With r2SCAN+rVV10, we obtain for a sheet of ordered W0.5Mo0.5O2 (space group Cm, monoclinic) (1 ML) a calculated E_g (direct) of 1.898 eV.

With PBE, we obtain for MnS (space group R-3m, rhombohedral) a largest single-site spin moment (m_max) of 4.423 μ_B. In experiments on MnS (α, Fm-3m), the ordered moment is 5 μB (for Mn, low temperature, neutron diffraction).

Calculations on CuSe (space group Pmmn, orthorhombic) with r2SCAN+rVV10 yield a calculated electronic band gap of 0.00 eV.

Calculations on CaMg2Bi2 (space group P-3m1) with HSE06@PBE yield a calculated electronic band gap of 1.16 eV.